Q: What does rev-vdW-DF2//r2SCAN+rVV10 give for octafluorocyclobutane adsorbed on fluorinated bixbyite In2O3(111), with 3.4 bridging F per nm² (not dissociated, surface concentration 0.56E14 cm-2) (remark: not checked against measurements)?
A: The adsorption energy, negative when adsorption is favourable is -0.35 eV.

Task: estimate the optB88-vdW//rev-vdW-DF2 result for AlH(CH3)2 adsorbed on Al/Sc-terminated Al3Sc(111) precovered with 10.3 Sc per nm² (1.16 nm² cell) (remark: the same calculation in rev-vdW-DF2 missed its lab check on clean surfaces; the program warned about an electronic state; it may split as it lands).
Answer: surface binding energy of the adsorbate, E_b (negative if bound) -2.69 eV

Task: estimate the r2SCAN+rVV10 result for SiMe2(NMe2)2 adsorbed on amorphous HfO2 with 6.7 F per nm² (not dissociated, surface concentration 0.84E14 cm-2) (remark: not checked against measurements; one small patch, and a learned potential made the glass; the surface is metastable, as it has a lower form).
Answer: adsorption energy, negative when adsorption is favourable -2.00 eV

Task: estimate the optB88-vdW//rev-vdW-DF2 result for atomic I adsorbed on Ru(0001) precovered with 4.9 C2H5 per nm² (1.02 nm² cell) (remark: the same calculation in rev-vdW-DF2 missed its lab check on clean surfaces; the layer has a lower arrangement that the search missed; the search may have missed a lower arrangement of the layer).
Answer: surface binding energy of the adsorbate, E_b (negative if bound) -3.42 eV and E_ads − E_ads(clean surface), positive if weaker 0.19 eV

Task: estimate the rev-vdW-DF2 result for SiH2I2 on Si-terminated tetragonal MoSi2(112) with 2.4 (CH3)3CN nm⁻² preadsorbed (supercell area of 1.65 nm²) (remark: this method missed its lab check on clean surfaces).
Answer: surface binding energy of the adsorbate, E_b (negative if bound) -0.43 eV

Q: What does r2SCAN+rVV10//rev-vdW-DF2 give for MoI4 adsorbed on the Si-terminated Mo3Si(110) surface pre-covered by 7.4 Cl nm⁻² (supercell area of 1.35 nm²) (remark: the same calculation in rev-vdW-DF2 missed its lab check on clean surfaces; the layer rearranges into a higher form than its reference, and a lower one may exist)?
A: The surface binding energy of the adsorbate, E_b (negative if bound) is -1.08 eV.

Q: What does rev-vdW-DF2 give for MoCl5 adsorbed on Mo(321) precovered with 5.4 Si per nm² (1.11 nm² cell) (remark: this method missed its lab check on clean surfaces; an adsorbed state may be short-lived; it may split as it lands)?
A: The surface binding energy of the adsorbate, E_b (negative if bound) is -4.22 eV.

Q: What does HSE06-D3//r2SCAN+rVV10 give for O2 on a Ge(100)-(2×1) slab whose dimers each hold one SH and one H, with all SH on the same side of the row (not dissociated, surface concentration 0.78E14 cm-2) (remark: not checked against measurements; at best metastable, as a reacted form is lower in r2SCAN+rVV10)?
A: The adsorption energy, negative when adsorption is favourable is -0.09 eV.

Task: estimate the r2SCAN+rVV10//rev-vdW-DF2 result for CH3 adsorbed on Si-terminated PtSi(011) (axes b < a < c) precovered with 3.8 CH2CHCH2 per nm² (1.58 nm² cell) (remark: the same calculation in rev-vdW-DF2 missed its lab check on clean surfaces).
Answer: surface binding energy of the adsorbate, E_b (negative if bound) -2.47 eV and E_ads − E_ads(clean surface), positive if weaker 0.61 eV

Task: estimate the optB88-vdW//rev-vdW-DF2 result for CoCl2 adsorbed on the N(CH3)2-precovered Si-terminated CoSi2(111) surface (3.6 N(CH3)2/nm²) (supercell area of 1.12 nm²) (remark: the same calculation in rev-vdW-DF2 missed its lab check on clean surfaces).
Answer: surface binding energy of the adsorbate, E_b (negative if bound) -3.31 eV and E_ads − E_ads(clean surface), positive if weaker 0.06 eV

Task: estimate the r2SCAN+rVV10//rev-vdW-DF2 result for adsorbed F atom on the Si-terminated (011) surface of IrSi (cell axes b < a < c) carrying 5.1 preadsorbed Cl per nm² (supercell area of 1.57 nm²) (remark: the same calculation in rev-vdW-DF2 missed its lab check on clean surfaces).
Answer: surface binding energy of the adsorbate, E_b (negative if bound) -4.58 eV and E_ads − E_ads(clean surface), positive if weaker 0.91 eV

Task: estimate the rev-vdW-DF2 result for Hacac adsorbed on Al-terminated Ni2Al3(10-11) (Hacac: acetylacetone (enol)) (remark: this method missed its lab check).
Answer: surface binding energy of the adsorbate, E_b (negative if bound) -2.82 eV and formation energy taking CH4(g), H2O(g) and H2(g) as reference states 2.47 eV

Task: estimate the r2SCAN+rVV10 result for CH4 adsorbed on GaN(10-10), with one OH on each top Ga and one H on each top N (coverage 1.01 per nm², intact) (remark: not checked against measurements).
Answer: adsorption energy, negative when adsorption is favourable -0.20 eV

Task: estimate the RPBE//rev-vdW-DF2 result for H2(ads) on θ-CuAl2(001) (Al-term., 21.9 H/nm² preadsorbed) (supercell area of 1.46 nm²) (remark: the same calculation in rev-vdW-DF2 missed its lab check on clean surfaces; a stray imaginary mode, so a lower structure may lie near).
Answer: surface binding energy of the adsorbate, E_b (negative if bound) 0.01 eV and E_ads − E_ads(clean surface), positive if weaker 0.00 eV

Q: What does optB88-vdW//rev-vdW-DF2 give for AlH2(Me-amd) adsorbed on Al/Cu-terminated η2-CuAl(001) (axes b < c < a) (Me-amd: N,N'-dimethylacetamidinate) (remark: the same calculation in rev-vdW-DF2 missed its lab check)?
A: The surface binding energy of the adsorbate, E_b (negative if bound) is -2.49 eV and the formation energy relative to Al(s), CH4(g), NH3(g) and H2(g) is 1.34 eV.

Task: estimate the HSE06-D3//r2SCAN+rVV10 result for aniline adsorbed on α-cristobalite SiO2(101) with 4.9 NH2 per nm² (not dissociated, surface concentration 0.61E14 cm-2) (remark: not checked against measurements; the surface is metastable, as it has a lower form).
Answer: adsorption energy, negative when adsorption is favourable -0.78 eV

Q: What does optB88-vdW//rev-vdW-DF2 give for CH3 on acac-precovered Ir(111) (3.1 acac/nm²) (1.61 nm² cell, acac: acetylacetonate) (remark: the same calculation in rev-vdW-DF2 missed its lab check on clean surfaces; the layer rearranges into a higher form than its reference, and a lower one may exist; the layer has a lower arrangement that the search missed; the search may have missed a lower arrangement of the layer)?
A: The surface binding energy of the adsorbate, E_b (negative if bound) is -1.67 eV.

Q: What does optB88-vdW//rev-vdW-DF2 give for NiCp(NO) adsorbed on Ni/Si-terminated NiSi(111) precovered with 2.6 N(CH3)2 per nm² (supercell area of 1.16 nm²) (remark: the same calculation in rev-vdW-DF2 missed its lab check on clean surfaces; the layer rearranges into a higher form than its reference, and a lower one may exist; an adsorbed state may be short-lived)?
A: The surface binding energy of the adsorbate, E_b (negative if bound) is -2.25 eV and the E_ads − E_ads(clean surface), positive if weaker is 0.61 eV.

Task: estimate the optB88-vdW//rev-vdW-DF2 result for Al(C2H5)3 adsorbed on Al-terminated Al3Ta(110) precovered with 5.0 C2H5 per nm² (1.4 nm² cell) (remark: the same calculation in rev-vdW-DF2 missed its lab check on clean surfaces; it may split as it lands).
Answer: surface binding energy of the adsorbate, E_b (negative if bound) -0.79 eV

Q: What does r2SCAN+rVV10//rev-vdW-DF2 give for SiH4 adsorption on the Ru/Si-terminated CsCl-type RuSi(110) surface bearing 14.4 F per nm² (supercell area of 0.97 nm²) (remark: the same calculation in rev-vdW-DF2 missed its lab check on clean surfaces; the surface itself rearranges; an adsorbed state may be short-lived; only a state on top of the layer, and a chemisorbed one may have been missed; it may split as it lands; the layer has a lower arrangement that the search missed; may include a further rebuilding of the surface; the layer is metastable)?
A: The surface binding energy of the adsorbate, E_b (negative if bound) is -0.18 eV.

Q: What does rev-vdW-DF2 give for HCl adsorbed on (110)-oriented, Al/Ir-terminated IrAl after prior adsorption of 7.8 Cl atoms per nm² (supercell area of 1.02 nm²) (remark: this method missed its lab check on clean surfaces)?
A: The surface binding energy of the adsorbate, E_b (negative if bound) is -0.16 eV and the E_ads − E_ads(clean surface), positive if weaker is 0.11 eV.

Task: estimate the optB88-vdW//rev-vdW-DF2 result for Ti(CH3)Cl3 adsorbed on the CH3-precovered Al-terminated Al3Ti(110) surface (7.1 CH3/nm²) (supercell area of 1.4 nm²) (remark: the same calculation in rev-vdW-DF2 missed its lab check on clean surfaces; an adsorbed state may be short-lived; the layer has a lower arrangement that the search missed; the search may have missed a lower arrangement of the layer; the layer is metastable).
Answer: surface binding energy of the adsorbate, E_b (negative if bound) -0.51 eV

Task: estimate the r2SCAN+rVV10//rev-vdW-DF2 result for I on TaSi2(10-12), Si-terminated and precovered with 15.7 Si adatoms/nm² (supercell area of 1.53 nm²) (remark: the same calculation in rev-vdW-DF2 missed its lab check on clean surfaces; the surface itself rearranges; the layer rearranges into a lower form than its reference; the layer is metastable).
Answer: surface binding energy of the adsorbate, E_b (negative if bound) -2.67 eV and E_ads − E_ads(clean surface), positive if weaker 0.14 eV

Task: estimate the rev-vdW-DF2 result for Al(CH3)2Cl on Al/Ni-terminated NiAl(110) with 22.4 preadsorbed Ni atoms per nm² (supercell area of 0.94 nm²) (remark: this method missed its lab check on clean surfaces; the surface itself rearranges; the program warned about an electronic state; the layer rearranges into a higher form than its reference, and a lower one may exist).
Answer: surface binding energy of the adsorbate, E_b (negative if bound) -2.33 eV and E_ads − E_ads(clean surface), positive if weaker -1.17 eV

Q: What does r2SCAN+rVV10 give for AlEt3 adsorbed on θ-TaN(0001), with a full layer of NH in the places of the next N (coverage 1.12 per nm², intact) (remark: not checked against measurements; an idealized termination; counts from the monomer, though the vapour can be largely dimers)?
A: The adsorption energy, negative when adsorption is favourable is -1.06 eV.

Task: estimate the r2SCAN+rVV10//rev-vdW-DF2 result for RhCl(CO)2* on O-precovered Rh(211), 7.5 O nm⁻² (supercell area of 1.07 nm²) (remark: the same calculation in rev-vdW-DF2 missed its lab check on clean surfaces; the layer rearranges into a higher form than its reference, and a lower one may exist; the slab's lower magnetic state isn't used).
Answer: surface binding energy of the adsorbate, E_b (negative if bound) -3.30 eV

Task: estimate the RPBE//rev-vdW-DF2 result for Ru(acac)3 adsorbed on Al-terminated RuAl(100) precovered with 22.3 Ru per nm² (1.61 nm² cell, acac: acetylacetonate) (remark: the same calculation in rev-vdW-DF2 missed its lab check on clean surfaces; the search may have missed a lower arrangement of the layer).
Answer: surface binding energy of the adsorbate, E_b (negative if bound) -3.05 eV

Q: What does ωB97M-V//r2SCAN+rVV10 give for RuCp2 adsorbed on amorphous Ta2O5 with 4.7 OH per nm² (not dissociated, surface concentration 0.79E14 cm-2) (remark: not checked against measurements; one small patch, and a learned potential made the glass; the surface is metastable, as it has a lower form)?
A: The adsorption energy, negative when adsorption is favourable is -1.18 eV.

Task: estimate the rev-vdW-DF2 result for CH4 on the clean WC(0001) surface, W-terminated (not dissociated, surface concentration 1.14E14 cm-2) (remark: the same calculation in r2SCAN+rVV10 missed its lab check).
Answer: adsorption energy, negative when adsorption is favourable -0.13 eV

Task: estimate the HSE06-D3//r2SCAN+rVV10 result for SiMe3Cl adsorbed on bare zinc-blende ZnS(110) (not dissociated, surface concentration 0.82E14 cm-2) (remark: the same calculation in r2SCAN+rVV10 missed its lab check).
Answer: adsorption energy, negative when adsorption is favourable -0.80 eV

Task: estimate the optB88-vdW//rev-vdW-DF2 result for SiCl4 adsorbed on Ni-terminated δ-Ni2Si(100) (axes b < a < c) precovered with 22.9 Ni per nm² (supercell area of 1.05 nm²) (remark: the same calculation in rev-vdW-DF2 missed its lab check on clean surfaces).
Answer: surface binding energy of the adsorbate, E_b (negative if bound) -0.99 eV and E_ads − E_ads(clean surface), positive if weaker -0.01 eV

Q: What does RPBE-D3//r2SCAN+rVV10 give for adsorbed PH3 on a hydroxylated α-Al2O3(1-102) slab with 4.1 terminal OH and 4.1 bridging OH per square nanometre (not dissociated, surface concentration 0.82E14 cm-2) (remark: not checked against measurements)?
A: The adsorption energy, negative when adsorption is favourable is -0.83 eV.